According to RPBE, an ordered alloy with Ti on 1 of 16 Ge sites in Ge (Fd$\bar{3}$m) (Ge$_{15}$Ti (F$\bar{4}$3m), uncharged cell, pure shear stress on (111) along [11$\bar{2}$], other stresses zero) (remark: not checked against measurements; earlier instabilities weren't tested) has an ideal shear strength (ISS) taken as the first peak in true stress of 3.67 GPa, an engineering shear strain at peak shear stress of 20.4 % and a change in ideal shear strength relative to the pure host of -25.7 %.